Calculated properties

Ag$_{2}$Au$_{7}$Cu (Pm, #6)
functional: r2SCAN+SOC
remark: doubtful: it includes the strain energy of another functional's geometry
energy of mixing ΔE$_{mix}$ (reference states: Ag$_{9}$Cu and Au$_{9}$Cu, both in space group P2/m): -44.51 meV atom⁻¹